First-principles data

formula	case	theory	remark	result
OH-terminated α-cristobalite SiO2(101) with 4.9 OH nm⁻² as single silanols	reaction O-H* + Ta(OMe)5 → O-Ta(OMe)4* + MeOH (first ligand exchange), 1.63 nm² supercell	HSE06-D3(BJ)//r2SCAN+rVV10	-	calculated band gap of the thin slab before the reaction step (surface states included) 7.75 eV; highest occupied level of the slab relative to the vacuum level before the reaction -9.20 eV; lowest unoccupied eigenvalue of the slab prior to the step (E_vac = 0) -1.44 eV; calculated energy gap of the thin slab including surface states at the reaction's saddle point 6.33 eV; calculated band gap of the thin slab after the reaction step (surface states included, any gas-phase product removed) 6.51 eV; E_HOMO − E_vac of the slab after the reaction step with any gaseous product removed -7.76 eV
ligand-exchange intermediate for WH2(O)Cl2(g) + BH3(g) → WH3(O)Cl(g) + BH2Cl(g)	singlet, with both the reactant and the product bonds	ωB97X-D3(BJ)	-	length of the W–Cl bond that is cleaved in the reaction 2.62 Å; W-Cl MBO (bond broken on reaction) 0.34; length of the B–H bond that is cleaved in the reaction 1.30 Å; B-H MBO (bond broken on reaction) 0.59; W–H distance (bond formed in the reaction) 1.89 Å; Mayer bond order of the new W–H bond made by the reaction 0.35
pristine NiO(100) surface	ligand transfer O* + CCl4 → O-CCl3* + Cl*, which hands Cl to a top Ni atom (originally bonded to 5 O), 1.38 nm² surface cell	r2SCAN+rVV10	not checked against measurements	energy of adsorption before the reaction step (negative if bound) -0.86 eV; lowest reaction energy found among the sites, separated reactants to product -1.78 eV
2H-MoTe2:Sn (P63/mmc, [Sn] = 5.4×10²⁰ cm⁻³, 4.17% of Mo sites)	bulk layered material, ordered neutral dopants, lattice constants fixed at pristine r2SCAN+rVV10 values, SOC neglected	LAK on r2SCAN+rVV10 geometries	not checked against measurements; the valence band edge is ill-defined	calculated majority-spin in-gap impurity band centroid above the valence band edge 0.73 eV; calculated E_min − E_VBM for the majority-spin impurity band in the gap 0.55 eV; calculated height of the majority-spin in-gap dopant band top above the VB edge 0.82 eV; occupation of the spin-up (majority) impurity band in the bandgap 0.0 %; Sn contribution to the majority-spin impurity band in the band gap 0.0 %; in-gap IB weight on the NN atoms of Sn (majority spin, ↑) 2 %